Task: estimate the DFT-r2SCAN result for Hf$_2$Sb$_2$Si$_2$Tl [I4/mmm].
Answer: total magnetic moment per atom 0.00 Bohr magnetons per atom

Task: estimate the DFT-r2SCAN result for Fe$_4$Hf$_3$NbSn$_4$ [P$\bar{4}$3m].
Answer: total magnetic moment per atom 0.58 Bohr magnetons per atom